{"formula": "NiGe2O5", "sg": "No. 2", "xc": "r²SCAN+U", "mass density [g/cm³]": 5.64, "energy relative to competing phases [meV atom⁻¹]": 65}